Simulation summary

With RPBE//rev-vdW-DF2, we obtain for the reaction HCOOH* → COOH* + H* on Rh(111) precovered with 1.3 hfac per nm² (1.57 nm² cell, hfac: hexafluoroacetylacetonate) (remark: any barrier to entering the layer is left out) an apparent activation barrier, referenced to the gas-phase reactant of 0.52 eV.

With optB88-vdW//rev-vdW-DF2, we obtain for the dissociation of adsorbed HCOOH into adsorbed HCO and adsorbed OH on Ru(10-15) bearing 1.8 acetylacetonate ligands per nm² (1.69 nm² cell, acac: acetylacetonate) (remark: the same calculation in rev-vdW-DF2 missed its lab check on clean surfaces' barriers; any barrier to entering the layer is left out) an apparent activation barrier, referenced to the gas-phase reactant of -1.05 eV.

With rev-vdW-DF2, we obtain for the bond-breaking step NH$_{3}$* → NH$_{2}$* + hydrogen adatom on molybdenum (321) with a preadsorbed C$_{6}$H$_{6}$ density of 1.2 nm⁻² (A = 1.67 nm²) (remark: this method missed its lab check on clean surfaces' barriers; any barrier to entering the layer is left out) an apparent activation barrier, referenced to the gas-phase reactant of -0.48 eV.